Q: What does r2SCAN shifted to the HSE06 gap give for AgPO3 (Pnma, orthorhombic)?
A: The photon energy hν at the 1 per micron onset of direct absorption is 4.97 eV, the calculated absorption onset relative to the band gap is 1.33 eV, the photon energy hν at the 10 per micron onset of direct absorption is 6.09 eV, the coefficient of direct absorption for 589 nm light is 0.00 per μm and the photovoltaic efficiency limit of a 0.5 μm film from direct optical transitions is 0.0 %.

Q: What does r2SCAN+U give for CrP2O7 (C2/c, monoclinic)?
A: The P–O nearest-neighbor distance is 1.50 Å and the Cr–O nearest-neighbor distance is 1.86 Å.

Task: estimate the r2SCAN meta-GGA result for TiTaMoAl (P4mm, tetragonal) (remark: metallic, and in good metals electrons carry most of the heat).
Answer: bulk modulus divided by modulus of rigidity 2.10, longitudinal sound velocity v_L 5.55 km/s, transverse elastic wave velocity v_t 2.99 km/s, mean sound velocity v_m 3.34 km/s, θ_Debye 392 K and κ_L,min 1.0 W/m-K

Task: estimate the r2SCAN meta-GGA result for Ti2VCuN (P4/mmm, tetragonal).
Answer: unscreened free-electron (Drude) plasma energy 2.80 eV, energy of the lowest plasmon mode 14.39 eV, solar absorptance of an opaque sample 45 %, T_vis of a 10 nm film 19 %, width of the hyperbolic region 0.00 eV and ⟨ε_2^inter⟩ (800–2500 nm) 29